{"formula": "WTiGeSi3", "sg": "P4/mmm, #123", "xc": "vdW-DF-cx", "electronic density of states near the Fermi level (within about 0.4 eV) [states/eV per atom]": 0.354}
{"formula": "SrN", "sg": "C2/m, #12", "xc": "r²SCAN+SOC", "electronic density of states near the Fermi level (within about 0.4 eV) [states/eV per atom]": 0.450}
{"formula": "Sc6CoNi3Zn2", "sg": "I4mm, #107", "xc": "DFT-LDA", "electronic density of states near the Fermi level (within about 0.4 eV) [states/eV per atom]": 0.715}
{"formula": "Pt3Zn", "sg": "Fmmm, #69", "xc": "DFT-LDA", "electronic density of states near the Fermi level (within about 0.4 eV) [states/eV per atom]": 0.957}
{"formula": "Eu2PdPtGe6", "sg": "Amm2, #38", "xc": "DFT (PBEsol)", "electronic density of states near the Fermi level (within about 0.4 eV) [states/eV per atom]": 1.203, "near-EF spin polarization [%]": 73.94, "maximum local spin moment [Bohr magnetons]": 6.759}
{"formula": "NiAu3Al8", "sg": "Pm-3m, #221", "xc": "HSE06 hybrid DFT", "remark": "doubtful", "electronic density of states near the Fermi level (within about 0.4 eV) [states/eV per atom]": 0.259}
{"formula": "Fe3RuSi4", "sg": "Im-3m, #229", "xc": "DFT (PBEsol)", "remark": "doubtful: the average over energy may be far from the value at the Fermi level itself, and can even change the other way", "electronic density of states near the Fermi level (within about 0.4 eV) [states/eV per atom]": 0.379}
{"formula": "ZrIr2Co", "sg": "C2/m, #12", "xc": "r2SCAN meta-GGA", "remark": "doubtful: the cells may be in different spin or electronic states, so their differences needn't come from the stated change", "electronic density of states near the Fermi level (within about 0.4 eV) [states/eV per atom]": 0.875}
{"formula": "W2S3O3", "sg": "C2/m", "xc": "HLE17", "electronic density of states near the Fermi level (within about 0.4 eV) [states/eV per atom]": 0.156}
{"formula": "CuHgAl4", "sg": "P4/mmm", "xc": "WC", "electronic density of states near the Fermi level (within about 0.4 eV) [states/eV per atom]": 0.311, "maximum zone-centre phonon frequency ω_max of the modelled cell [cm^-1]": 342.5}
{"formula": "Ti3VMo2Ru2N4", "sg": "C2, #5", "xc": "optPBE-vdW", "electronic density of states near the Fermi level (within about 0.4 eV) [states/eV per atom]": 0.685, "Ti2MoRuN2–V2MoRuN2 mixing energy (Imm2 endmembers as reference) [meV atom⁻¹]": 6.636}
{"formula": "Cd3HgSb4As3P", "sg": "R3m, #160", "xc": "DFT (PBEsol)", "electronic density of states near the Fermi level (within about 0.4 eV) [states/eV per atom]": 0.381, "maximum zone-centre phonon frequency ω_max of the modelled cell [cm^-1]": 212.1, "Cd3HgSb4As4–Cd3HgSb4P4 mixing energy (R3m endmembers as reference) [meV atom⁻¹]": 3.127}
{"formula": "HfZrTa2V4Ge4", "sg": "I4mm", "xc": "HSE06 hybrid DFT", "electronic density of states near the Fermi level (within about 0.4 eV) [states/eV per atom]": 0.330}
{"formula": "Pt3TeS2Se3", "sg": "Cm, #8", "xc": "r²SCAN+rVV10", "electronic density of states near the Fermi level (within about 0.4 eV) [states/eV per atom]": 0.175}
{"formula": "Ba2Ni3", "sg": "P-3m1, #164", "xc": "DFT-LDA", "electronic density of states near the Fermi level (within about 0.4 eV) [states/eV per atom]": 1.054}
{"formula": "BaSrMg4Cu4", "sg": "Cmmm", "xc": "HSE06 hybrid DFT", "electronic density of states near the Fermi level (within about 0.4 eV) [states/eV per atom]": 0.476, "Voigt–Reuss–Hill shear modulus [GPa]": 14.82, "Hill-averaged Young's modulus [GPa]": 39.24, "maximum zone-centre phonon frequency ω_max of the modelled cell [cm^-1]": 239.9, "BaMg2Cu2–SrMg2Cu2 mixing energy (I4/mmm endmembers as reference) [meV atom⁻¹]": 4.036, "Poisson's ratio from the Hill-averaged bulk and shear moduli": 0.324}